Calculated properties

Formula & Space group & Case & Method & Remark & Result \\
\hline
amorphous In-Ga-O with In:Ga = 1:1 & - & Ga atom (bonded to 4 O; 2.29 Å from the defect) at an O vacancy holding one H (charge -1; as H on metal; the missing O was bonded to 2 In and 1 Ga; nearest metals Ga at 1.5 Å, In at 1.8 Å, In at 2.3 Å, Ga at 3.0 Å and Ga at 3.3 Å) & LAK on r²SCAN geometries & such values missed their lab check; a learned potential made the glass; it may ionize in a larger cell; metals trap two of the electrons, and in HSE06 such forms are almost never as stable as charge +1 & quadrupole interaction constant C_Q of the ⁷¹Ga nucleus 8.1 MHz \\
clean C54-TiSi₂(001) & - & surface Ti atom (bonded to 7 Si, and to N of the adsorbate; 0.2 Å above the adsorbate-free surface's top heavy atom; one of 2 alike) beside intact adsorbed Ta(NtBu)(NEt2)3, coverage 0.64 per nm² & RPBE ΔSCF on r²SCAN+rVV10 geometries & its lab check passed, but had no case like this; the thin slab distorts; the surface is metastable, as it has a lower form; partly dissociated, with a bond stretched by over 18%; at best metastable, as a reacted form is lower; a bond of the surface opens & Ti 2p3/2 chemical shift referenced to the substrate's own Ti 2p3/2 line 0.68 eV \\
gaseous GaMe(OH2) & - & name: aqua(methyl)gallium & G0W0@ωB97X-D3(BJ)//ωB97X-D3(BJ) & not checked against measurements & ionisation energy of occupied level 2, counted from the highest, degenerate levels grouped 11.7 eV; ionisation energy of occupied level 3, counted from the highest, degenerate levels grouped 13.2 eV; ionisation energy of occupied level 4, counted from the highest, degenerate levels grouped 13.8 eV; ionisation energy of occupied level 5, counted from the highest, degenerate levels grouped 15.8 eV; ionisation energy of occupied level 6, counted from the highest, degenerate levels grouped 19.8 eV; ionisation energy of occupied level 7, counted from the highest, degenerate levels grouped 21.3 eV \\
rutile titanium dioxide & No. 136 & complex formed by the hydrogen interstitial and the hydrogen interstitial, charge 0, spin 1, about C1 symmetry, nucleus: Ti with 6 O at 1.99 to 2.04 Å, 7.49 Å from the atom with the most spin & HSE06 hybrid DFT & hardly checked against measurements for such a metal; the orbital term is left out, and may be large & A_dip(⁴⁷Ti) (A∥ = A_iso + 2A_dip) 6.57 MHz \\
amorphous In-Zn-O with In:Zn = 2:1 & - & H atom (of a hydroxyl; nearest O at 0.995 and 1.68 Å; its O has In at 2.28 Å (which has 6 O), In at 2.36 Å (6 O), In at 2.53 Å (4 O)) at interstitial H (charge -1; as a hydroxyl; nearest metals In at 2.4 Å, In at 2.7 Å, In at 2.7 Å, In at 2.8 Å and Zn at 2.8 Å) & HSE06 on r²SCAN geometries & such values missed their lab check, which had only other elements; a learned potential made the glass; the structure isn't a minimum in HSE06; it may ionize in a larger cell; metals trap two of the electrons, and in HSE06 such forms are almost never as stable as charge +1 & ²H QCC (C_Q) 0.205 MHz; EFG asymmetry parameter η 0.07 \\
reaction Ru(CH2CHCHCH2)(PhEt)* → Ru(PhEt)* + CH2CHCHCH2* on Ru(0001) precovered with 3.8 NH per nm² & - & 1.59 nm² cell, PhEt: ethylbenzene & harmonic transition-state theory on RPBE//rev-vdW-DF2 & the barrier may be far too high, as the path may not begin at the reactant's lowest pose; DFT didn't follow the whole path; may be too fast, as any rise to the separated fragments isn't counted & log10 of the reactive uptake coefficient at 300 °C, excluding site blocking by the layer -18.4 \\
bare monoclinic HfO2(-111) & - & Cl atom (in Cl3Ge; bonded to Ge, and to Hf of the surface; one of 2 alike) of reacted GeCl4 (split into Cl3Ge (on Hf and O) and Cl (on Hf)), coverage 0.76 per nm² & PBEsol ΔSCF on r²SCAN+rVV10 geometries & its lab check passed, but had no case like this; other products may be lower & BE(Cl 2p3/2) relative to E_vac of the surface prior to adsorption (single-line experimental calibration) 205.52 eV \\
Hf₀.₅Zr₀.₅O₂:Be (Pca2₁, 3.12% cation-site substitution, 1.56% of O sites vacant for charge balance) & - & (111) film at +2% biaxial strain, one quasi-random Zr16Hf15BeO63 cell, uniform polarization reversal with oxygen crossing the cation planes, through Pbcm & DFT (PBEsol) & not checked against measurements & switching barrier Eb 157.8 meV per formula unit; reaction energy of polarization switching, E_final − E_initial, without dopant rearrangement 2.3 meV per formula unit; ½ΔP on switching, c-axis component 74.9 μC/cm2 \\